When CH$_{2}$C(CH)O* dissociation to CH$_{2}$C(C)O* + H* at the (0001) surface of ruthenium is calculated with harmonic transition-state theory on RPBE//rev-vdW-DF2, the log10 of the forward rate constant in s⁻¹ at 200 °C is 9.7, the log10 of the forward rate constant in s⁻¹ at 300 °C is 10.3, the log10 of the forward rate constant in s⁻¹ at 400 °C is 10.8 and the log10 of the reverse reaction rate per site in s⁻¹ at unit coverages and 300 °C is 7.7.
When Al(CH$_{3}$)I$_{2}$* dissociation to Al(CH$_{3}$)I* + I* at the (110) surface of molybdenum is calculated with harmonic transition-state theory on r²SCAN+rVV10//rev-vdW-DF2 (remark: the same calculation in rev-vdW-DF2 missed its lab check on barriers; a bond is so stretched that an adsorbate may be little more than its pieces; a pose with a barely broken bond is lower; the path may not begin at the reactant's pose), the log10 of the forward rate constant in s⁻¹ at 200 °C is -24.8, the log10 of the forward rate constant in s⁻¹ at 300 °C is -18.2 and the log10 of the forward rate constant in s⁻¹ at 400 °C is -13.6.